DFT results

compound & symmetry & method & remark & energy of mixing from SiSbTe3 and SiSbS3 in the R-3 structure [meV/atom] \\
\hline
Si$_{2}$Sb$_{2}$Te$_{3}$S$_{3}$ & P1 & PBEsol+D3(BJ) & doubtful: it includes the strain energy of another functional's geometry & 19.90 \\